Computed values

Formula; Space group; System; Method; Remark; Bulk modulus [GPa]; experiment
barium yttrium lithium selenide (BaYLiSe₃); Cmcm; -; MACE-MPA-0 (machine-learned potential); -; 41; -
intermetallic Au₂CuSn₄; R3̄m; -; PBEsol; -; 84; -
intermetallic Au₈Zn₂Tl; C2/m; -; PET-MAD-S 1.6 (machine-learned potential); doubtful: it relaxed to a cell whose proportions differ from the given one's by over 8%; 96; -
strontium bismuth iodide (Sr₂BiI); P4/mmm; constrained to the Ca₂BiI lattice; r2SCAN; -; 49; -
rutile GeO₂; -; -; PBEsol; -; 231; bulk modulus = 250 GPa (rutile type)
Pb₂Sr₃Ba₃SbGe₃; C2; -; PBEsol; -; 33; -
MnS; P42/mnm; -; PET-OMat-S (machine-learned potential); not the ground state; 50; MnS (alabandite, Fm-3m): bulk modulus = 72 GPa (powder, isothermal, static compression)
calcium aluminum selenide (Ca₂Al₂Se₅); P3̄m1; -; r²SCAN+D3(BJ); -; 37; -
intermetallic MgZrPt₄Ga₂; Amm2; -; MACE-MPA-0 (machine-learned potential); -; 141; -
strontium manganese tungsten oxide (SrMnWO₆); P312; -; PBEsol; -; 107; -
Ni5GaP; P4/mmm; on the lattice of Pd5GaP; MACE-MPA-0 (machine-learned potential); -; 19; -
Fe3B2; P4/mbm; -; PBEsol; -; 259; -
ZnMg₃SeS₂Te; Fmm2; -; PET-OMat-S (machine-learned potential); -; 48; -
Sc3FeS6; R-3; -; r2SCAN; -; 80; -
AsSeBr; P6₃mc; -; HSE06+D3; -; 23; -
rubidium nitride (Rb₃N); Pm3̄m; -; LDA; -; 11; -
iron iridium silicide (Fe₅IrSi₂); P4̄m2; -; SevenNet-l3i5 (machine-learned potential); -; 275; -
In₂Cu₂NiAgZr₂; P4̄m2; -; PET-OMat-S (machine-learned potential); -; 116; -
magnesium copper titanium telluride (MgCu₂TiTe₄); I4̄2m; -; r2SCAN; -; 51; -
Pb5Sn3; P4/mmm; -; r2SCAN; -; 47; -
Mn3FePd4; P2/m; -; PET-OMat-S (machine-learned potential); -; 116; -
TiW2Mo4Al; R-3m; R-3m order with 50% unlike pairs; PET-OMat-S (machine-learned potential); -; 217; -
Li4CoN2; Immm; -; r2SCAN; -; 52; -
intermetallic Ta₈Cr; I4/mmm; -; PET-OMat-S (machine-learned potential); -; 192; -
intermetallic Mg₅Cd₃; Cmmm; -; MACE-MPA-0 (machine-learned potential); -; 36; -
intermetallic CoNi₂Ga; P4/mmm; -; PBEsol; -; 205; -
intermetallic PtCuSn₆; R3̄; constrained to the PtAgSn₆ lattice; HSE06; -; 49; -
HfNb4N5; C2/m; -; PET-OMat-S (machine-learned potential); -; 269; -
NiAu4Cu3; Pmmm; -; PET-OMat-S (machine-learned potential); -; 145; -
Ge₄SeTe₃; Cm; -; PET-OMAD-S (machine-learned potential); -; 41; -
magnesium vanadium nitride (MgV₃N); Pm3̄m; -; PBEsol; -; 191; -
intermetallic Zr₈Ru₃Pd; P4/mmm; constrained to the Ti₈Ru₃Pd lattice; PET-OMat-S (machine-learned potential); -; 296; -